Formula	Space group	Theory	Conduction-electron plasma energy [eV]
NbTeS$_4$	#14	r²SCAN, from the optical spectrum	3.58
W$_5$In$_3$O$_{15}$	#127	r²SCAN, from the optical spectrum	3.73